compound & symmetry & theory & minimum optical phonon frequency ω_min at the Γ point (imaginary modes negative) [1/cm] \\
\hline
Zr6MoRh & I4/mmm & PET-OMAD-S (machine-learned potential) & 94.67 \\
tetragonal CoCuPt & P4mm & SevenNet-0 (machine-learned potential) & 53.86 \\
Ni2AuZn & Pmmn & PET-OMat-S (machine-learned potential) & 65.74 \\
YAgS2 & C2 & PBEsol & 53.13 \\
BaNiGa3 & I4mm & PBEsol & 84.24 \\
orthorhombic Co6FeNi5 & Immm & MEAM (force field) & 140.9 \\
hexagonal CrFe3Nb2 & P63/mmc & PBEsol & 99.27 \\
tetragonal As4Mg2SiSn & I-4 & MACE-MPA-0 (machine-learned potential) & 65.27 \\
monoclinic Ag8In2Mg & C2/m & PBEsol & 62.97 \\
CoPt2Pd & R-3m & PET-OMat-S (machine-learned potential) & 56.61 \\
hexagonal Bi2PdY6 & P-62m & PBEsol & 55.02 \\
tetragonal Mo5TaW4 & P4/mmm & PBEsol & 58.26 \\
tetragonal Co4Ga3Ta & I4/mmm & PET-OMat-S (machine-learned potential) & 135.9 \\
cubic AlCuNiTi & F-43m & PBEsol & 132.4 \\
orthorhombic MoNb2TaW2 & Amm2 & SevenNet-0 (machine-learned potential) & 71.43 \\
orthorhombic yttrium tantalate (YTaO4) & Pmn21 & MACE-MPA-0 (machine-learned potential) & 46.02 \\